Calculated properties

cubic calcium lanthanum oxide (Ca3LaO4) in Pm-3m, cubic by r2SCAN => magnetization M 0.00 μ_B/atom
zinc-blende CdTe by r2SCAN for the defects, against the other code's G0W0 band edges => Fermi-level limit for hole doping measured upward from the one-shot GW valence band top 0.31 eV, n-type doping limit below the G0W0 CBM -0.76 eV